amorphous oxide of In and Ga in the atomic ratio 1:5, Ga atom (bonded to 4 O; to 5 O without the defect; 3.82 Å from the defect) at interstitial H (charge +1; as a hydroxyl; nearest metals Ga at 2.3 Å, Ga at 2.4 Å, Ga at 2.5 Å, Ga at 2.8 Å and Ga at 3.4 Å) by r²SCAN (remark: not checked against measurements; a learned potential made the glass; includes a lasting rearrangement of the glass; without the cell's charged background, about 0.2 eV higher per unit of positive charge; with the core hole its sign may differ) -> Ga 1s XPS binding energy shift (initial-state approximation) referenced to the mean of all Ga sites in the defect-free film -0.32 eV, ΔEB(Ga 1s, initial state) with respect to the same site in the defect-free cell 0.05 eV
amorphous oxide of Ga and Zn in the atomic ratio 2:1, Ga atom (with a share of the trapped electrons; neighbours O at 1.94, 1.95 and 2.05 Å; nearest metal Zn at 2.42 Å; 4.25 Å from the defect) at interstitial H (charge -1; as a hydroxyl; nearest metals Zn at 2.6 Å, Zn at 2.6 Å, Zn at 2.6 Å, Zn at 2.7 Å and Zn at 2.7 Å) by r²SCAN (remark: not checked against measurements; a learned potential made the glass; metals trap two of the electrons, and in HSE06 such forms are almost never as stable as charge +1; includes a lasting rearrangement of the glass; without the cell's charged background, about 0.2 eV higher per unit of positive charge; with the core hole its sign may differ) -> Ga 1s XPS binding energy shift (initial-state approximation) referenced to the mean of all Ga sites in the defect-free film -0.14 eV, ΔEB(Ga 1s, initial state) with respect to the same site in the defect-free cell -0.18 eV
InGaZnO4 (amorphous, quench rate = 3 K/ps), Ga atom (bonded to 5 O; 2.37 Å from the defect) at an O vacancy holding two H (charge +2; as one H on metal and a hydroxyl; the missing O was bonded to 3 In and 1 Zn; nearest metals In at 2.1 Å, In at 2.1 Å, In at 2.6 Å, Zn at 2.7 Å and Ga at 3.2 Å) by r²SCAN (remark: not checked against measurements; a learned potential made the glass; without the cell's charged background, about 0.2 eV higher per unit of positive charge; with the core hole its sign may differ) -> Ga 1s XPS binding energy shift (initial-state approximation) referenced to the mean of all Ga sites in the defect-free film 0.11 eV, ΔEB(Ga 1s, initial state) with respect to the same site in the defect-free cell 0.11 eV
amorphous oxide of In and Ga in the atomic ratio 1:1, Ga atom (bonded to 5 O; 3.60 Å from the defect) at interstitial H (charge -1; as a hydroxyl; nearest metals Ga at 2.6 Å, In at 2.6 Å, In at 2.6 Å, In at 2.7 Å and In at 3.2 Å) by r²SCAN (remark: not checked against measurements; a learned potential made the glass; it may ionize in a larger cell; metals trap two of the electrons, and in HSE06 such forms are almost never as stable as charge +1; without the cell's charged background, about 0.2 eV higher per unit of positive charge; with the core hole its sign may differ) -> Ga 1s XPS binding energy shift (initial-state approximation) referenced to the mean of all Ga sites in the defect-free film -0.07 eV, ΔEB(Ga 1s, initial state) with respect to the same site in the defect-free cell -0.18 eV
non-crystalline In–Ga–Zn oxide with [In]:[Ga]:[Zn] = 4:1:1, Ga atom (bonded to 4 O; 2.81 Å from the defect) at interstitial H (charge -1; as H on metal; nearest metals In at 1.9 Å, In at 2.0 Å, Ga at 2.8 Å, In at 3.0 Å and In at 3.1 Å) by r²SCAN (remark: not checked against measurements; a learned potential made the glass; usually not the lowest form at this charge; without the cell's charged background, about 0.2 eV higher per unit of positive charge; with the core hole its sign may differ) -> Ga 1s XPS binding energy shift (initial-state approximation) referenced to the mean of all Ga sites in the defect-free film -0.19 eV, ΔEB(Ga 1s, initial state) with respect to the same site in the defect-free cell -0.08 eV
glassy Ga2O3, Ga atom (neighbours O at 1.87, 1.88, 1.93, 1.98 and 2.02 Å; nearest metal Ga at 2.82 Å; 2.64 Å from the defect) at interstitial H (charge +1; as a hydroxyl; nearest metals Ga at 2.5 Å, Ga at 2.6 Å, Ga at 2.9 Å, Ga at 3.0 Å and Ga at 3.3 Å) by r²SCAN (remark: not checked against measurements; a learned potential made the glass; without the cell's charged background, about 0.2 eV higher per unit of positive charge; with the core hole its sign may differ) -> Ga 1s XPS binding energy shift (initial-state approximation) referenced to the mean of all Ga sites in the defect-free film 0.33 eV, ΔEB(Ga 1s, initial state) with respect to the same site in the defect-free cell 0.48 eV
non-crystalline In–Ga–Zn oxide with [In]:[Ga]:[Zn] = 3:1:2, Ga atom (bonded to 4 O; 3.75 Å from the defect) at interstitial H (charge -1; as a hydroxyl; nearest metals In at 2.7 Å, In at 2.8 Å, In at 2.8 Å, Ga at 2.9 Å and Zn at 3.3 Å) by r²SCAN (remark: not checked against measurements; a learned potential made the glass; it may ionize in a larger cell; metals trap two of the electrons, and in HSE06 such forms are almost never as stable as charge +1; without the cell's charged background, about 0.2 eV higher per unit of positive charge; with the core hole its sign may differ) -> Ga 1s XPS binding energy shift (initial-state approximation) referenced to the mean of all Ga sites in the defect-free film -0.34 eV, ΔEB(Ga 1s, initial state) with respect to the same site in the defect-free cell -0.08 eV
non-crystalline In–Ga–Zn oxide with [In]:[Ga]:[Zn] = 2:1:1, Ga atom (bonded to 4 O; 2.59 Å from the defect) at interstitial H (charge -1; as a hydroxyl; nearest metals Ga at 2.4 Å, Zn at 2.6 Å, Ga at 2.6 Å, Ga at 2.6 Å and In at 2.9 Å) by r²SCAN (remark: not checked against measurements; a learned potential made the glass; the structure isn't a minimum in HSE06; metals trap two of the electrons, and in HSE06 such forms are almost never as stable as charge +1; includes a lasting rearrangement of the glass; without the cell's charged background, about 0.2 eV higher per unit of positive charge; with the core hole its sign may differ) -> Ga 1s XPS binding energy shift (initial-state approximation) referenced to the mean of all Ga sites in the defect-free film 0.13 eV, ΔEB(Ga 1s, initial state) with respect to the same site in the defect-free cell 0.00 eV
amorphous oxide of In and Ga in the atomic ratio 2:1, Ga atom (bonded to 5 O; to 4 O without the defect; 3.54 Å from the defect) at an O vacancy holding one H (charge -1; as H on metal; the missing O was bonded to 3 In and 1 Ga; nearest metals In at 1.7 Å, Ga at 2.2 Å, In at 2.2 Å, Ga at 2.5 Å and Ga at 3.5 Å) by r²SCAN (remark: not checked against measurements; a learned potential made the glass; metals trap two of the electrons, and in HSE06 such forms are almost never as stable as charge +1; without the cell's charged background, about 0.2 eV higher per unit of positive charge; with the core hole its sign may differ) -> Ga 1s XPS binding energy shift (initial-state approximation) referenced to the mean of all Ga sites in the defect-free film 0.34 eV, ΔEB(Ga 1s, initial state) with respect to the same site in the defect-free cell 0.08 eV
non-crystalline In–Ga–Zn oxide with [In]:[Ga]:[Zn] = 1:3:6, Ga atom (bonded to 4 O; 2.36 Å from the defect) at interstitial H (charge +1; as a hydroxyl; nearest metals Ga at 2.4 Å, Zn at 2.6 Å, Zn at 2.7 Å, Zn at 2.8 Å and Ga at 3.2 Å) by r²SCAN (remark: not checked against measurements; a learned potential made the glass; without the cell's charged background, about 0.2 eV higher per unit of positive charge; with the core hole its sign may differ) -> Ga 1s XPS binding energy shift (initial-state approximation) referenced to the mean of all Ga sites in the defect-free film 0.01 eV, ΔEB(Ga 1s, initial state) with respect to the same site in the defect-free cell 0.28 eV
non-crystalline In–Ga–Zn oxide with [In]:[Ga]:[Zn] = 2:3:1, Ga atom (bonded to 4 O; 2.87 Å from the defect) at interstitial H (charge +1; as a hydroxyl; nearest metals Ga at 2.4 Å, In at 2.4 Å, Zn at 2.5 Å, Ga at 2.6 Å and Ga at 2.9 Å) by r²SCAN (remark: not checked against measurements; a learned potential made the glass; without the cell's charged background, about 0.2 eV higher per unit of positive charge; with the core hole its sign may differ) -> Ga 1s XPS binding energy shift (initial-state approximation) referenced to the mean of all Ga sites in the defect-free film 0.27 eV, ΔEB(Ga 1s, initial state) with respect to the same site in the defect-free cell 0.09 eV
non-crystalline In–Ga–Zn oxide with [In]:[Ga]:[Zn] = 4:2:3, Ga atom (neighbours O at 1.79, 1.93, 1.99, 2.00 and 2.02 Å; nearest metal Ga at 2.92 Å), defect-free, quenched sample 4 by r²SCAN (remark: not checked against measurements; a learned potential made the glass) -> Ga 1s XPS binding energy shift (initial-state approximation) referenced to the mean of all Ga sites in the defect-free film -0.35 eV